Calculated properties

- cubic RbCdF3 in Pm-3m: r2SCAN ρ 4.92 g cm⁻³, energy relative to competing phases -13 meV per atom, cohesive energy per atom 3.60 eV atom⁻¹ [experimental value: density 4.971 g/cm³ (perovskite (cubic), 298 K, X-ray)]
- PbAgLa in No. 186: PBEsol ρ 9.50 g cm⁻³, total DOS at the Fermi energy 0.11 per eV per atom
- GeNF in No. 166: r2SCAN+D4 ρ 4.51 g cm⁻³, energy relative to competing phases 104 meV per atom
- Rb4Au7Sn2 in R-3m: PBE ρ 7.88 g cm⁻³, energy relative to competing phases -62 meV per atom, cohesive energy per atom 2.72 eV atom⁻¹, total DOS at the Fermi energy 0.29 per eV per atom
- Au2Zr in No. 139: r2SCAN ρ 14.31 g cm⁻³, energy relative to competing phases -36 meV per atom, cohesive energy per atom 4.82 eV atom⁻¹, total DOS at the Fermi energy 0.34 per eV per atom
- hafnium silicon telluride in No. 129: r2SCAN+rVV10 ρ 8.35 g cm⁻³, cohesive energy per atom 5.48 eV atom⁻¹, total DOS at the Fermi energy 0.206 per eV per atom [experimental value: density 8.47 g/cm³ (calculated from lattice parameters)]
- ZnSrSi in No. 194: r2SCAN ρ 4.21 g cm⁻³, energy relative to competing phases -59 meV per atom, cohesive energy per atom 3.16 eV atom⁻¹, total DOS at the Fermi energy 0.17 per eV per atom [experimental value: density 4.13 g/cm³ (Ni2In type, direct density measurement)]
- CaLaSi in P63/mmc: r2SCAN ρ 4.25 g cm⁻³, cohesive energy per atom 4.05 eV atom⁻¹, total DOS at the Fermi energy 0.635 per eV per atom
- Hg3SiO5 in P21/m: r2SCAN+rVV10 ρ 9.11 g cm⁻³, energy relative to competing phases 58 meV per atom, cohesive energy per atom 3.62 eV atom⁻¹
- Pd2Zr2P3 in No. 166: r2SCAN ρ 6.71 g cm⁻³, energy relative to competing phases 27 meV per atom, cohesive energy per atom 5.33 eV atom⁻¹, total DOS at the Fermi energy 0.75 per eV per atom
- Sc2Pa2CsAs5 in No. 166: PBE ρ 6.74 g cm⁻³, cohesive energy per atom 4.81 eV atom⁻¹, total DOS at the Fermi energy 0.67 per eV per atom
- tetragonal barium cyanamide: r2SCAN+rVV10 ρ 4.59 g cm⁻³, energy relative to competing phases -435 meV per atom, cohesive energy per atom 5.87 eV atom⁻¹ [experimental value: BaCN2 (orthorhombic, Pn21a or Pnma): density 3.11 g/cm³ (single crystal, X-ray density, X-ray diffraction)]
- ErAlB4 in Pbam: BEEF-vdW ρ 6.55 g cm⁻³, total DOS at the Fermi energy 0.10 per eV per atom
- CdRh2S4 in Fd-3m: r2SCAN+rVV10 ρ 5.65 g cm⁻³, energy relative to competing phases 4 meV per atom, cohesive energy per atom 4.29 eV atom⁻¹
- AgGeCl3 in No. 146: r2SCAN+rVV10 ρ 3.03 g cm⁻³, energy relative to competing phases 81 meV per atom, cohesive energy per atom 3.02 eV atom⁻¹
- CaNi4Cu2 in P42/mnm: r2SCAN ρ 7.10 g cm⁻³, cohesive energy per atom 4.05 eV atom⁻¹, total DOS at the Fermi energy 0.959 per eV per atom
- CdGe2O5 in No. 2: r2SCAN ρ 6.24 g cm⁻³, energy relative to competing phases 7 meV per atom, cohesive energy per atom 4.58 eV atom⁻¹
- BiRa3N in No. 221: r2SCAN+rVV10 ρ 8.11 g cm⁻³, cohesive energy per atom 3.28 eV atom⁻¹, total DOS at the Fermi energy 0.078 per eV per atom
- BeLiAs in No. 129: r2SCAN+rVV10 ρ 3.52 g cm⁻³, energy relative to competing phases -122 meV per atom, cohesive energy per atom 3.43 eV atom⁻¹ [experimental value: density 3.41 g/cm³ (ZrSiS type, single crystal)]
- GaCuCa2C6 in No. 187: r2SCAN ρ 3.47 g cm⁻³, energy relative to competing phases 5 meV per atom, cohesive energy per atom 5.87 eV atom⁻¹, total DOS at the Fermi energy 0.36 per eV per atom
- Ba2Se2S in No. 9: r2SCAN+rVV10 ρ 4.93 g cm⁻³, cohesive energy per atom 4.46 eV atom⁻¹
- PaGdBa2O6 in No. 14: r2SCAN ρ 7.41 g cm⁻³, energy relative to competing phases -54 meV per atom, cohesive energy per atom 6.75 eV atom⁻¹
- LuNaO2 in No. 166: r2SCAN ρ 7.31 g cm⁻³, energy relative to competing phases -141 meV per atom, cohesive energy per atom 5.83 eV atom⁻¹
- RaRhGe in Pnma: r2SCAN ρ 7.64 g cm⁻³, energy relative to competing phases 52 meV per atom, cohesive energy per atom 4.21 eV atom⁻¹, total DOS at the Fermi energy 0.25 per eV per atom
- IrPtSn2 in P-3m1: PBE ρ 12.72 g cm⁻³, energy relative to competing phases -15 meV per atom, cohesive energy per atom 5.20 eV atom⁻¹, total DOS at the Fermi energy 0.41 per eV per atom
- NaLuF4 in P4/mmm: r2SCAN ρ 6.00 g cm⁻³, energy relative to competing phases 20 meV per atom, cohesive energy per atom 5.40 eV atom⁻¹
- ZnBa2Ge2S7 in No. 113: r2SCAN ρ 3.60 g cm⁻³, energy relative to competing phases 14 meV per atom, cohesive energy per atom 4.10 eV atom⁻¹
- ZnSmPO in No. 166: r2SCAN ρ 6.32 g cm⁻³, energy relative to competing phases -79 meV per atom
- BiScLi in No. 129: r2SCAN+rVV10 ρ 5.61 g cm⁻³, energy relative to competing phases 147 meV per atom, cohesive energy per atom 3.34 eV atom⁻¹, total DOS at the Fermi energy 0.44 per eV per atom
- Al3Zr4 in No. 191: r2SCAN ρ 5.36 g cm⁻³, energy relative to competing phases -41 meV per atom, cohesive energy per atom 5.30 eV atom⁻¹, total DOS at the Fermi energy 0.47 per eV per atom [experimental value: density 5.3 g/cm³]
- ZnCdK2P2 in No. 187: r2SCAN ρ 3.36 g cm⁻³, energy relative to competing phases 36 meV per atom, cohesive energy per atom 2.34 eV atom⁻¹
- TiOF in P21/c, no spin: r2SCAN+D4 ρ 4.12 g cm⁻³ [experimental value: TiOF (rutile, P42/mnm): density 4.22 g/cm³ (X-ray density, X-ray cell)]